We ran DFT (PBEsol) on Na4MgSi2Se6 (C2) (-3% uniaxial strain along [100], other dimensions held) and found that its electron effective mass m* is 0.70 m0.

When CaTiN2O8 (P-3) is calculated with mBJ (remark: doubtful), the electron effective mass m* is 6.75 m0.

When C₈H₁₆N₂O₈S₂ (P1̄, triclinic) (ε = -1.5% along [001], all other strain components zero) is calculated with rVV10 (remark: doubtful), the electron effective mass m* is 3.73 m0.

When octafluoronaphthalene (C₁₀F₈) (+2.4% strain applied along the [010] axis) is calculated with rev-vdW-DF2 (remark: doubtful), the electron effective mass m* is 8.06 m0.

We ran r2SCAN meta-GGA on KLiO₄Zn₃ (Cm, monoclinic) (+1% (001) biaxial strain) and found that its electron effective mass m* is 0.32 m0.

We ran HSE06 hybrid DFT on GeS₄Si (I4̄, tetragonal) (-2% (100) biaxial strain) and found that its electron effective mass m* is 0.95 m0.

When C₃₄H₄₄ (P1̄, triclinic) (under 3 GPa) is calculated with HSE06+D3, the electron effective mass m* is 2.24 m0.

We ran DFT (PBEsol) on In₂N₅Sc₂Y (I4/mmm, tetragonal) and found that its electron effective mass m* is 0.32 m0.

We ran GLLB-SC on MgS₃Te₃Zn₅ (P3m1, trigonal) (+1.5% strain applied along the [112̄0] axis) and found that its electron effective mass m* is 0.18 m0.

When Cr₂GaNaO₈ (C2/m, monoclinic) ((100) plane strained biaxially by +3.6%, remaining dimensions unchanged) is calculated with DFT (PBEsol), the electron effective mass m* is 2.38 m0.

We ran r2SCAN meta-GGA on InGa5P2As4 (Pm) (-1.2% biaxial strain in the (001) plane) and found that its electron effective mass m* is 0.07 m0.

We ran TPSS on Pb₄S₄SeZn (R3m, rhombohedral) and found that its electron effective mass m* is 0.26 m0.

We ran HSE06 hybrid DFT on BO₂SeY (Cmc2₁, orthorhombic) (-1.2% strain applied along the [010] axis) and found that its electron effective mass m* is 1.22 m0.

We ran r2SCAN meta-GGA on BiScCl6 (R-3) and found that its electron effective mass m* is 0.76 m0.

When BCuS₂ (P2₁, monoclinic) (+1.5% strain applied along the [001] axis) is calculated with mBJ, the electron effective mass m* is 1.79 m0.

When C6H12N3OP (R3m) (at 2 GPa) is calculated with MS1, the electron effective mass m* is 1.00 m0.

We ran DFT (PBEsol) on PbRb₂Sb₂ (Ibam, orthorhombic) (remark: doubtful: the gap is so narrow that the bands may be inverted) and found that its electron effective mass m* is 1.06 m0.

We ran r2SCAN meta-GGA on Ca4As2BrI (R-3m) and found that its electron effective mass m* is 0.46 m0.

We ran DFT-LDA on AlFeH₆K (P312, trigonal) (with the lattice vectors of KOsAlH₆) and found that its electron effective mass m* is 1.41 m0.

When AsCl₅ (P2₁/c, monoclinic) (with the lattice vectors of SbCl₅) is calculated with r2SCAN+D3(BJ), the electron effective mass m* is 1.28 m0.

When Al₃BGaP₅ (R3m, rhombohedral) (-1% (101̄0) biaxial strain) is calculated with r2SCAN meta-GGA, the electron effective mass m* is 0.22 m0.

We ran mTASK on Mg2SnS4 (Fd-3m) and found that its electron effective mass m* is 0.20 m0.

When Ba₅N₂SSe (Cm, monoclinic) is calculated with HLE17, the electron effective mass m* is 0.66 m0.

We ran rSCAN on Mn3WO6 (R-3) (remark: not the ground state; doubtful) and found that its electron effective mass m* is 1.80 m0.